{"compound": "rhombohedral Ba16O48Ti12WZr3", "space_group": "R3m", "method": "r2SCANh", "theoretical band gap [eV]": 0.57}
{"compound": "cubic Mo2TiV", "space_group": "Fm-3m", "method": "DFT-r2SCAN", "bulk modulus [GPa]": 207}
{"compound": "monoclinic CuPd6Sb(001)", "space_group": "C2/m", "method": "DFT-r2SCAN", "surface energy [J/m²]": 1.30}
{"compound": "hexagonal Co3Pd", "space_group": "P63/mmc", "method": "DFT-r2SCAN", "density [g/cm³]": 9.89, "energy above competing phases [meV/atom]": 24, "cohesive energy [eV/atom]": 4.56, "states at Fermi level [per eV per atom]": 0.44}
{"compound": "rhombohedral As2Ge4Te7", "space_group": "R-3m", "method": "DFT-HSE06", "theoretical least direct gap [eV]": 0.43}
{"compound": "Sc24Ge8ON16", "space_group": "P-6m2", "system": "no spin", "method": "DFT-r2SCAN", "volume [Å³ per atom]": 13.8}
{"compound": "tetragonal AlSiZr4(101)", "space_group": "I422", "method": "RPBE", "remark": "on the first side of (101), next to Zr, at a higher saddle than the lowest, with the bond at 1.85 Å", "transition-state energy for splitting N2 in RPBE [eV]": -1.902}
{"compound": "tetragonal GeLaOZn", "space_group": "P4/nmm", "system": "neutral O vacancy defect (VO)", "method": "DFT-r2SCAN", "change of the net moment by a vacancy [μB]": 0.00}
{"compound": "orthorhombic CSiTa3", "space_group": "Cmcm", "method": "DFT-r2SCAN", "net moment [μB per atom]": 0.00}
{"compound": "tetragonal Ag4AlCd3", "space_group": "P4/mmm", "method": "DFT-r2SCAN", "net moment [μB per atom]": 0.00}
{"compound": "rhombohedral La2MgO6Ru", "space_group": "R-3", "system": "interstitial Al (Al_i)", "method": "DFT-r2SCAN", "remark": "with the framework broken", "binding energy of one added Al atom [eV]": -0.67}
{"compound": "triclinic MnO4Ta", "space_group": "P-1", "method": "r2SCANh", "largest atomic moment [μB]": 3.29, "magnetisation [T]": 0.00, "lead of parallel spins over the best other order [meV per magnetic atom]": -18}